First-principles data

According to r²SCAN+rVV10, the reaction O-Fe(iPr-amd)* + H2O + H2O → O-Fe(OH)* + HiPr-amd + H2O (co-reactant's ligand exchange; following O-H* + Fe(iPr-amd)2 → O-Fe(iPr-amd)* + HiPr-amd; the grafted Fe is bonded to one O and one OH of the surface; iPr-amd = N,N'-diisopropylacetamidinato) on α-cristobalite SiO2(101) with single silanols (one OH per surface Si) at 4.9 per nm² (surface supercell of 1.63 nm²) has a Fe–O distance for the bond formed in the reaction, in the product of 1.79 Å.